First-principles data

We ran SevenNet-l3i5 (machine-learned potential) on LuGa2AlO6 (R3) and found that its formation enthalpy is -2.54 eV per atom.